According to r2SCAN+rVV10, the band of the antisymmetric Si-O stretch of O bonded to two Si (the higher in wavenumber of 2 such; one mode per cell) on trimethylsilylated α-cristobalite SiO$_{2}$(101) (2.4 OSiMe3/nm², 2.4 OH/nm²) (1.6 nm² cell) (remark: one of several forms of this termination) has a mean length of the stretching bonds of 1.622 Å, a Cartesian force constant between the bond's two atoms (along the bond) of 25.5 eV/Å² and a share of the named motion in the band of 79 %.

At the r2SCAN+rVV10 level, the band of the Si-H stretch of SiH bonded to three Si (3 modes per cell) at the reacting site before the step Si-H* + SiMe3(NMe2) → Si-SiMe3* + HNMe2 on (110) face of silicon with one hydrogen atom chemisorbed on each outermost atom (1.3 nm² cell) shows a mean length of the stretching bonds of 1.495 Å and a Cartesian force constant between the bond's two atoms (along the bond) of 15.8 eV/Å².